DFT results

We ran r2SCAN on a N-for-As substitution (site 1 of 6) in monoclinic Ga₇AlAs₈ in Pm (1-in-16 replacement) and found that its substitutional energy is 1.13 eV.

We ran PBEsol+D3(BJ) on a (100)-oriented orthorhombic AgAuTe surface in Cmcm (8.8 Å thick film) (remark: doubtful: it includes the strain energy of another functional's geometry) and found that its surface formation energy is 0.47 J m-2.

We ran PET-OMat-S (machine-learned potential) on a Ge-for-Al substitution in B2 NiAl in Pm3̄m (1-in-16 replacement) and found that its substitutional energy is 1.07 eV.

We ran WC on a (100)-oriented γ-MoNi₃ surface (6.4 Å thick film) (remark: doubtful: it includes the strain energy of another functional's geometry) and found that its surface formation energy is 2.56 J m-2.

We ran PBEsol on a (0001)-oriented trigonal SnO₂ surface in P3₁21 (6.3 Å thick film) and found that its ionization potential (IP) is 7.77 eV. When SnO2 (P42/mnm) is measured, the ionisation energy is 8.6 eV.

We ran LDA on a (112̄0)-oriented ω-Ti surface (4.6 Å thick film) and found that its density of electronic states g(E) within roughly 0.2 eV on either side of the Fermi level is 2.212 states/eV per atom.

When a neutral Mo vacancy (site 4 of 5) in WMo7N8 in Cm (32-atom cell) is calculated with PBE, the average displacement of first-nearest-neighbor atoms away from the defect site is -0.003 angstrom and the maximum host-atom displacement is 0.133 angstrom.

When a two-dimensional (2D) nanosheet of rhombohedral Cr₂F₃Cl₃ in R3 (2 layers thick) is calculated with rev-vdW-DF2, the energy of cleavage is 0.23 J m-2.

When a sheet of WSeTe in Pnnm (1 layer) is calculated with HSE06@PBE, the computed Eg (direct) is 1.939 eV.

When a sheet of Bi2InSbTe6 in Cm (2 layers) is calculated with PBE+D3(BJ) (remark: doubtful), the E_vac − E_CBM is 4.64 eV.

We ran r²SCAN+rVV10 on the neutral O self-interstitial in tetragonal SnGeO₂ in P4/nmm (32-site supercell, all Δμ = 0 relative to the elemental phases) (remark: doubtful: it includes the strain energy of another functional's geometry) and found that its formation energy E_f is -2.50 eV.

We ran PBEsol on orthorhombic TiTaO₄ in Cmmm and found that its unit-cell edge length a is 6.619 angstrom, its b-axis length is 6.747 angstrom, its unit-cell edge length c is 2.984 angstrom, its crystal density is 7.298 g cm⁻³, its mean distance to the closest neighbouring atom is 1.997 angstrom and its Ta–neighbour distance averaged over the 6 closest atoms is 2.012 angstrom.

When InGa2P3 in Cmc21 is calculated with HSE06@PBE, the computed Eg is 1.80 eV.

When Zr2CN in Pmmm (under +3% of biaxial strain in the (100) plane ({110} on the underlying cubic axes)) is calculated with LDA, the density of electronic states g(E) within roughly 0.4 eV on either side of the Fermi level is 0.257 states/eV per atom.

When a (010)-oriented orthorhombic Ta₂NbC₃ surface in Immm (4.5 Å thick film) is calculated with LDA, the workfunction is 3.58 eV.

We ran PBE on a (112̄0)-oriented wurtzite InAs surface in P6₃mc (4.4 Å thick film) and found that its ionization potential (IP) is 5.29 eV. Experimentally, InAs (F-43m) has an ionisation energy of 5.31 eV (photothreshold).